Calculations on K3Au [Cmcm] with r2SCAN+rVV10 yield an E_exf of 24.7 meV Å⁻² and a non-dispersion part of the exfoliation energy of 20.9 meV Å⁻².
With r2SCAN+rVV10, we obtain for SbS2 [C2/m] an E_exf of 22.0 meV Å⁻² and a non-dispersion part of the exfoliation energy of 7.6 meV Å⁻².
With r2SCAN+U+rVV10, we obtain for Cr4Ge2O9Cl2 [P321] an E_exf of 7.5 meV Å⁻².
With r2SCAN+rVV10, we obtain for NaOH·H2O [P21/c] an E_exf of 19.4 meV Å⁻².